r2SCAN+rVV10 predicts that Al,Nb-codoped polar orthorhombic HfO<sub>2</sub> (Pca2₁) with 6.25% Al and 6.25% Nb on the cation sites (film orientation (001), 0% biaxial strain, Hf<sub>28</sub>Al<sub>2</sub>Nb<sub>2</sub>O<sub>64</sub> simulation cell, one quasi-random structure) has an effective coordination number of Al of 5.7, a mean bond length of Al of 1.960 Å, an effective coordination number of Hf of 6.6, a mean bond length of Hf of 2.124 Å, an effective coordination number of Nb of 6.4 and a mean bond length of Nb of 2.036 Å.
PBEsol (partly with r2SCAN force constants) + T-matrix and Boltzmann transport gives the point defect Pb<sub>Al</sub> in alpha-aluminum(III) oxide (No. 167) (defects of charge +1 at 1×10²⁰ cm⁻³, no scattering by free electrons or holes, mean over crystal directions) (remark: the same calculation in r2SCAN missed its lab check on dopants that give free carriers; the defect's scattering is probably a little low; may not be converged in the phonon mesh) a reduction of the lattice thermal conductivity at 300 K of 34 % and an added thermal resistivity at 300 K of 14 m K/kW.
r2SCAN+rVV10 predicts that a C atom (bonded to H, 2 C and Pt, and to Si of the surface) of intact adsorbed Pt(MeCp)Me3 on bare CoSi2(111), ending in a Si-Co-Si trilayer (coverage 0.91 per nm²) has a bond length C-H of 1.09 Å, a shortest bond length C-C of 1.46 Å, a longest bond length C-C of 1.47 Å, a bond length C-Pt of 2.45 Å, a bond length C-Si (to the surface) of 2.20 Å and a height above the adsorbate-free surface's top heavy atom of 2.1 Å.
CCSD(T)//ωB97X-D3(BJ) gives the gas-phase dissociative electron attachment e⁻ + HfCl3(SMe) → HfCl2(SMe)⁻ + Cl (remark: not checked against measurements; a ground state's spin is unsure) a thermochemical threshold energy at 0 K of 4.05 eV.
DFT (LDA) predicts that polar orthorhombic (Pca21) Hf0.5Zr0.5O2 with Si on 6.25% of the cation sites and uncompensated vacancies on 3.12% of the O sites (stress-free, one quasi-random Hf15Zr15Si2O62 cell, uniform polarization reversal with the polar and spacer layers swapping roles) (remark: not checked against measurements; the polar phase is strongly distorted) has a switching barrier of 33.9 meV per formula unit, an energy of the reversed state relative to the start, with the dopants left in place of 21.7 meV per formula unit and a spontaneous polarization (half the charge switched along c) of 40.9 μC/cm².
DLPNO-CCSD(T)/CBS//B3LYP-D4 plus ωB97M-V/SMD solvation gives water-induced Si–O bond scission in aqueous Si(OSiH<sub>3</sub>)F<sub>2</sub>-OSiH<sub>3</sub> (a molecular model of SiO<sub>2</sub>) (3 additional explicit water molecules, pure water, associative mechanism) (remark: this method missed its lab check) a Gibbs energy barrier at 25 °C (largest rise from the reactants or any minimum reached first) of 56.7 kJ/mol and a log10 of the Eyring rate per bond in s⁻¹ (25 °C, in pure water) of 2.9.
PBE0-D3(BJ)//ωB97X-D3(BJ) gives the gas-phase abstraction SiH3N(CH3)2 + OH → SiH3N(CH2)(CH3) + H2O a reaction enthalpy at 298 K of -109.2 kJ/mol.
DFT (r2SCAN) gives a regular As-As bond with added H near the interface of Al2O3 on As-terminated In0.5Ga0.5As(001) (1.2 Å into the In0.5Ga0.5As from interface 1, the upper As-terminated (001) face of In0.5Ga0.5As against Al2O3) (remark: one site in one model; includes a wider rearrangement of the stack; not checked against measurements) a binding energy (positive if bound) relative to a free H atom (charge +1 before and after) of 3.07 eV, a binding energy (positive if bound) relative to a free H atom (Fermi level at the VBM of In0.5Ga0.5As) of 2.73 eV, a binding energy (positive if bound) relative to a free H atom (Fermi level at mid-gap of In0.5Ga0.5As) of 2.64 eV and a binding energy (positive if bound) relative to a free H atom (Fermi level at the CBM of In0.5Ga0.5As) of 2.54 eV.